Simulation summary

rhombohedral Au3SbTe (R3m) | r²SCAN+rVV10 | solar absorptance of an opaque sample: 59 % | daylight transmittance of a 10 nm film: 24 % | width of the hyperbolic region: 0.00 eV | average imaginary part of the interband relative permittivity (800–2500 nm): 4.6